DFT results

DFT (r2SCAN) predicts that Mn substituting for Ru at the Σ3 (111)[1-10] symmetric tilt grain boundary in CsCl-type RuAl (one solute atom per 0.62 nm²) (remark: not checked against measurements; the fracture surfaces are metastable) has a solute-induced change in the work of separation per solute atom in the Rice-Wang model, lowest-energy site on either fracture surface (negative = embrittling) of -1.24 eV, a change in ideal work of separation per area, solute in its most stable free-surface site on either side of -0.32 J/m² and a surface segregation energy from a substitutional site in bulk RuAl, solute at its most stable site on either fracture surface (negative if bound) of -1.29 eV.
ωB97M-V/SMD//B3LYP-D4 predicts that hydrolytic cleavage of the silicon–nitrogen bond of the SiCN model compound Si(NH2)3-NHSi(CH3)3 by H3O⁺ in aqueous acid (microsolvated by 3 extra waters, 1 mol/L etchant, associative route) (remark: this method missed its lab check) has a Gibbs free energy of the third intermediate (adduct) relative to the separated reactants at 25 °C of -84.2 kJ mol⁻¹, a free energy of the adduct INT4 relative to the isolated reactants at 25 °C of -31.1 kJ mol⁻¹, a Gibbs free energy of TS5 (H transfer) relative to the separated reactants at 25 °C of -26.9 kJ mol⁻¹, a relative Gibbs energy of intermediate 5 (adduct, 25 °C, separated reactants = 0) of -62.7 kJ mol⁻¹ and a G(product complex) − G(separated reactants) at 25 °C of -116.4 kJ mol⁻¹.
ωB97M-V/C-PCM//B3LYP-D4 predicts that the aqueous cleavage of the Si-N bond of Si(NH2)(OH)2-NHSiH3 (a cluster model of silicon nitride) by HF2⁻ (3 further explicit waters, etchant at 1 mol/L, associative path) (remark: this method missed its lab check) has a relative Gibbs energy of the pre-reactive complex (25 °C, separated reactants as zero) of 15.4 kJ mol⁻¹, a Gibbs free energy of the first transition state (Si-F bond formation) relative to the separated reactants at 25 °C of 39.3 kJ mol⁻¹, a relative free energy ΔG of the adduct IM1 at 25 °C (separated reactants taken as zero) of -23.2 kJ mol⁻¹, a free energy of intermediate 2 (an adduct) with respect to the isolated reactants at 25 °C of 36.0 kJ mol⁻¹, a Gibbs free energy of the third intermediate (adduct) relative to the separated reactants at 25 °C of 17.4 kJ mol⁻¹ and a Gibbs free energy of the fourth transition state (Si-N bond cleavage) relative to the separated reactants at 25 °C of 25.4 kJ mol⁻¹.
r2SCAN + a Boltzmann size-effect model gives Pd5ZnP (space group P4/mmm) ((101) top surface, current in that plane and perpendicular to [010], single crystal with fully diffuse surfaces) (remark: not checked against measurements; its bulk resistivity comes from a calculation that missed its lab check) a film resistivity ρ at t = 5 nm, T = 295 K of 26.8 uOhm cm, a film resistivity ρ at t = 10 nm, T = 295 K of 19.1 uOhm cm and a film resistivity ρ at t = 20 nm, T = 295 K of 15.0 uOhm cm.
r2SCAN+rVV10 predicts that a (100) superlattice of anatase TiO2 and ZrO2 (1 and 1 cation planes in turn, stress-free, space group P21/m) (remark: not checked against measurements) has a CN_eff(Ti) of 5.6, a max. Ti displacement from ideal site of 0.16 Å and a max. O displacement from ideal site of 0.41 Å.
DFT (r2SCAN) gives an In atom (bonded to 4 O; 3.58 Å from the defect) at an O vacancy (charge 0; the missing O was bonded to 2 In and 2 Zn; nearest metals In at 1.4 Å, Zn at 2.0 Å, Zn at 2.0 Å, Zn at 3.3 Å and Ga at 3.3 Å) in non-crystalline InGaZnO4 formed by cooling at 270 kelvin per picosecond (remark: not checked against measurements; a learned potential made the glass; the structure isn't a minimum in HSE06; includes a lasting rearrangement of the glass; with the core hole its sign may differ) an In 1s XPS binding energy shift (initial-state approximation) referenced to the mean of all In sites in the defect-free film of 0.03 eV and a change in the atom's initial-state In 1s binding energy on introducing the defect of -0.10 eV.
DFT (LDA) gives GaN (wurtzite), Zn content 4.17% and Ti content 4.17% of cation sites (zero pressure, one Ga44Zn2Ti2N48 SQS) (remark: the same calculation in HSE06 missed its lab check) a computed E_g (counting any defect levels) of 2.06 eV.
rev-vdW-DF2 gives Ag substituting for one Cu atom at a depth of 1.8 Å in Cu(100) a perpendicular height of silver measured from the outermost atoms of the clean surface of -1.68 Å, an off-centre displacement of the silver atom of 0.07 Å, a distance from the silver atom to its nearest copper neighbor of 2.59 Å, a Bader charge of the silver atom of -0.17 e and a maximum displacement of the host atoms of 0.14 Å.
r2SCAN+rVV10 gives polar orthorhombic (Pca21) HfO2 with 12.5% Si on the cation sites, the dopants filling adjacent cation planes in turn, normal to the a axis (lowest unconstrained ferroelectric switching pathway identified for 32 f.u., Hf28Si4O64 supercell, zero external stress) (remark: not checked against measurements; the saddle is unconfirmed) a polarisation switching barrier of 39.2 meV per formula unit.
PBE0-D3(BJ) predicts that the gas-phase reaction GaH2(NHMe) → GaH3 + HN=CH2 (remark: not checked against measurements) has a 298 K reaction enthalpy of 170.7 kJ mol⁻¹ and a reaction entropy change at 298 K, 1 bar of 142 J/(mol K).
rev-vdW-DF2//r2SCAN+rVV10 gives the reaction SnCl3* + F* + HCl(g) → SnCl4* + HF(g) at a top Sn atom (originally bonded to 6 F) on (001) surface of SnF4 (lateral cell area of 1.65 nm²) (remark: not checked against measurements; a state may be metastable) a reaction energy ΔE for taking up the ligand of 0.16 eV.
DD-r2SCAN predicts that boron replacing silicon (B_Si) in 3C-silicon carbide (lowest-energy configuration for each charge state) (remark: not checked against measurements) has a minimum principal component of the elastic dipole tensor for q = 0 (positive = expansive) of -8.1 eV, a P_2 (q = 0), elastic dipole tensor eigenvalue with P_1 ≤ P_2 ≤ P_3 (positive for expansion) of -8.1 eV and a maximum eigenvalue of the elastic dipole tensor P_ij for q = 0 (positive = expansive) of -0.9 eV.
hybrid DFT (HSE06) predicts that a near-interface Si dangling bond backed by three C, Al2O3 on 4H-SiC(0001) (0.8 Å into the 4H-SiC from interface 1, the Si face, (0001), of 4H-SiC against Al2O3, total charge 0, reaction: Si• + HF → Si-F + H) (remark: one path at one site in one model; a route with other bond changes is lower; not checked against measurements) has a forward reaction barrier of 1.03 eV and a reverse barrier of 0.81 eV.
PBE0-D3(BJ)//ωB97X-D3(BJ) gives gaseous IrH(PF3)2 (name: hydridobis(trifluorophosphine)iridium) (remark: not checked against measurements) a vertical ionisation energy (VIE) of 8.96 eV, an adiabatic ionisation potential (AIP) of 7.94 eV, an EA (vertical) of 1.45 eV, an adiabatic electron affinity of 2.12 eV and a vertical photodetachment energy of the anion of 2.72 eV.
DFT (r2SCAN) gives Ru2Al3 (space group No. 139) (remark: not checked against measurements) a G/A (ballistic) across (001) of 0.285 ×10¹⁵ S/m², a G/A (ballistic) across (100) of 0.487 ×10¹⁵ S/m², a G/A (ballistic) across (110) of 0.514 ×10¹⁵ S/m², a G/A (ballistic) across (101) of 0.480 ×10¹⁵ S/m², a G/A (ballistic) across (111) of 0.511 ×10¹⁵ S/m² and a mean ballistic G/A, averaged over all planes of 0.442 ×10¹⁵ S/m².
B3LYP-D4/C-PCM gives the first saddle point on the reaction path for Si–O bond rupture by H3PO4 in water-solvated Si(OSiH3)3-OH (cluster model for SiO2) (3 further explicit waters, etchant at 1 mol/L, associative path; at this point: Si-O forms) a Si–O distance to the leaving group of 1.666 Å, an imaginary frequency (absolute value) of 91 1/cm, a length of the forming Si–O bond of 2.140 Å and a ∠(forming bond, bond to LG) of 80 deg.
ωB97M-V//r2SCAN+rVV10 gives the reaction N-H* + Hf(NEtMe)4 → N-Hf(NEtMe)3* + HNEtMe (Hf(NEtMe)4 = tetrakis(ethylmethylamido)hafnium) at a full inhibitor layer of acetylacetone (enol) (bound by Hacac + NH2* → C5H7O2* + NH3; 3.4 per nm²), less one molecule per cell, on a-Si3N4 slab terminated by NH2 (4.3 nm⁻²) and NH (4.3 nm⁻²) (lateral cell area: 1.16 nm²) (remark: not checked against measurements; crowded by its periodic images; from a constrained structure, not a true saddle; its edge-sharing tetrahedra may be unusually reactive; one patch of a glass that a learned potential made; the slab has a lower form) an activation barrier from the adsorbed state of 2.43 eV.
DFT (LDA) predicts that AlN (wurtzite), Zn content 16.7% and Ti content 16.7% of cation sites (zero pressure, one Al32Zn8Ti8N48 SQS) has a clamped static relative permittivity perpendicular to the c axis of 10.34 and an ε_33^S (static) of 12.98.
DFT-PBEsol predicts that Ag solute substituting for Mo at the screw dislocation with Burgers vector 1/2⟨111⟩ in molybdenum (space group No. 229) (1/2⟨111⟩ dislocation, line along ⟨111⟩, one defect every 8.1 Å along the dislocation) has a shortest interatomic distance to Ag at the core of 2.69 Å, a Löwdin charge on Ag at the dislocation core of 0.55 e, a distance from the dislocation core center to the most stable site of 1.6 Å and a percentage excess in Voronoi volume at its preferred site in the pristine core of 3.3 %.
HSE06 on r2SCAN+rVV10 geometries predicts that aluminum-doped zinc blende Ga0.75Sc0.25N, 50 at.% on the cation sublattice (zero pressure, one Al24Sc12Ga12N48 SQS) (remark: this method missed its lab check) has a computed E_g (counting any defect levels) of 4.13 eV.
PBEsol ΔSCF on r2SCAN+rVV10 geometries gives a C atom (in C6H18HfN3; bonded to 3 H and N; C-N 1.46 Å) of the adsorbed product of the step Hf(NMe2)4 → Hf(NMe2)3* + NMe2* on pristine AlN(10-10) (coverage = 1.08/nm2) (remark: not checked against measurements; the product may have lower forms) a C 1s core-level shift with respect to C bound to 3 H and N in gas-phase Hf(NMe2)4 of -0.67 eV.
harmonic transition-state theory on RPBE//rev-vdW-DF2 predicts that the reaction TaH2(Cp)* → TaH2* + (Cp)* on Si-terminated TaSi2(10-12) (remark: the surface itself rearranges; the path may rise further; the barrier may be far too high, as the path may not begin at the reactant's lowest pose; only an estimate, as no saddle converged) has a log10 of the forward rate constant in s⁻¹ at 200 °C of -14.0, a log10 of the forward rate constant in s⁻¹ at 300 °C of -9.1, a log10 of the forward rate constant in s⁻¹ at 400 °C of -5.7 and a 300 °C reverse rate constant per site at unit coverages, log10(k/s⁻¹) of 8.6.
hybrid DFT (HSE06) gives a Si dangling bond (backed by three N) with added O near the interface of SiO2 on Si3N4 (z = 2.0 Å into amorphous Si3N4, with z = 0 at interface 1) (remark: one site in one model; the defect moves or rebonds away from this site; this method missed its lab check) a Fermi contact coupling of 14N at the atom carrying the most spin, charge state 0 of 23.7 MHz.
harmonic transition-state theory on RPBE//rev-vdW-DF2 predicts that the reaction Ru(acac)3* → Ru(CH3C(O)CHC(CH2)O)(acac)2* + H* on Ru(0001) precovered with 5.0 O per nm² (1.59 nm² cell, acac: acetylacetonate) (remark: any barrier to entering the layer is left out; may be too fast, as any rise to the separated fragments isn't counted) has a log10(reaction probability per collision from the gas) at 300 °C, site blocking by the layer ignored of -28.5.
PBE0-D3(BJ)//ωB97X-D3(BJ) predicts that the gas-phase DEA reaction MoF5(NCO) + e⁻ → MoF4(NCO) + F⁻ (remark: not checked against measurements) has a minimum energy thermochemically required for the reaction at 0 K of 0.29 eV.
RPBE//rev-vdW-DF2 predicts that the reaction Ni(tmeda)Cl2* + SiH3* → Ni(tmeda)Cl* + SiH3Cl* on Ni-terminated δ-Ni2Si(100) (axes b < a < c) (tmeda: tetramethylethylenediamine) (remark: this method puts whole depositions too far uphill) has a surface reaction energy ΔE, each adsorbate in its own cell of -0.51 eV.
r2SCAN+rVV10 gives the reaction HfCl4 → HfCl3* + Cl* (opening one of the surface's Si-O bonds) on amorphous SiO2 with 4.1 F per nm² (1.45 nm² cell) (remark: one patch of a glass that a learned potential made; the slab has a lower form) a product-state length of the newly formed Hf–O bond of 1.92 Å and a product-state length of the newly formed Cl–Si bond of 2.02 Å.
r2SCAN on r2SCAN+rVV10 geometries predicts that 180° domain wall on (100) in ferroelectric orthorhombic Pca2_1 Hf0.5Zr0.5O2 with Sr substituted for Hf at the wall (with the tetragonal pattern reversed and the polar layers in register, cations ordered in planes that alternate along c, charge -2, defect at (0, 0, 0) of the non-polar parent's cell, one defect per 51 Å² of wall, wall moving with oxygen crossing the cation plane) (remark: not checked against measurements; uncorrected for its images' field, which can attract the wall) has a barrier to the wall stepping through the defect in the more favorable direction of 0.069 eV, an activation energy for the domain wall to step through the defect (harder direction) of 0.327 eV, a largest overall uphill energy for the domain wall to get past the defect, easier of the two directions of 0.442 eV and a largest overall uphill energy for the domain wall to get past the defect, harder of the two directions of 0.479 eV.
DFT (r2SCAN) predicts that a Si dangling bond (backed by two Ge and one O) with added F near the interface of HfO2/SiO2 on Si0.75Ge0.25(001) strained to Si (in Si0.75Ge0.25, 0.4 Å from interface 4 (lower (001) face of Si0.75Ge0.25, against SiO2)) (remark: one site in one model; the site was built around H, so may be tight; a lower structure may be missing; not checked against measurements) has a binding energy (positive if bound) relative to interstitial F 6.5 Å into the Si0.75Ge0.25 (Fermi level at the VBM of Si0.75Ge0.25) of 3.30 eV, a binding energy (positive if bound) relative to interstitial F 6.5 Å into the Si0.75Ge0.25 (Fermi level at mid-gap of Si0.75Ge0.25) of 3.58 eV and a binding energy (positive if bound) relative to interstitial F 6.5 Å into the Si0.75Ge0.25 (Fermi level at the CBM of Si0.75Ge0.25) of 3.43 eV.
PBE0-D3(BJ)//ωB97X-D3(BJ) predicts that the reaction W(O)H(g) + e⁻ → WH⁻(g) + O(g) (remark: not checked against measurements) has a minimum energy thermochemically required for the reaction at 0 K of 6.17 eV.
r2SCAN with HSE06 band edges predicts that rhenium replacing aluminum (Re_Al) in alpha-alumina (space group No. 167) (chemical potentials referenced to the elemental phases) (remark: not checked against measurements) has a formation energy with the Fermi level at midgap of 7.27 eV and an equilibrium charge state for a mid-gap Fermi level of 1 e.
transition-state theory on r2SCAN+rVV10 predicts that the reaction [C2H5O]* + Ru(EtCp)2 → EtCp* + [C2H5O]Ru(EtCp) (Ru(EtCp)2 = bis(ethylcyclopentadienyl)ruthenium) at a full inhibitor layer of ethanol (bound by EtOH + OH* → C2H5O* + H2O; 5.6 per nm²) on Cu2O(100) with 5.6 bridging OH per nm² (a model of copper's native oxide) (1.43 nm² cell, gas at 10 Pa) (remark: not checked against measurements; from a constrained structure, not a true saddle; the final products' energy is unknown; with estimated vibrations) has a log10 of net reaction events per site per second at 150 °C, disregarding competing reactions of -60.4, a log10 of net reaction events per site per second at 250 °C, disregarding competing reactions of -49.0 and a log10 of net reaction events per site per second at 350 °C, disregarding competing reactions of -41.1.